DFT results

| Formula | Symmetry | Case | Theory | Length of the defect's C-C bond [Å] | net spin magnetic moment [μB] |
|---|---|---|---|---|---|
| α-Al₂O₃ | R3̄c | C-C pair (C_Al–C_Al), C1 geometry, q = -4 | r2SCAN meta-GGA | 1.300 | 0 |